First-principles data

## surface reaction CHC(ads) + O(ads) → C2(ads) + OH(ads) on Rh(100)
RPBE//rev-vdW-DF2 results
reaction barrier referenced to the separately adsorbed reactants: 1.21 eV